DFT results

Mn2FeCo3P3 (Amm2) by DFT-PBE => magnetization M 0.9 Bohr magnetons per atom
TiCrSb2, (10-10) slab, about 14 Å thick, with P for the outermost Sb by DFT-PBEsol => magnetization M 0.6 Bohr magnetons per atom
(100)-oriented GdFe2Ge2 surface (I4/mmm), 4.0 Å film by DFT-PBEsol => magnetization M 1.9 Bohr magnetons per atom
(110)-oriented half-Heusler MnNiAs surface, 4.0 Å film by DFT (LDA) => magnetization M 1.4 Bohr magnetons per atom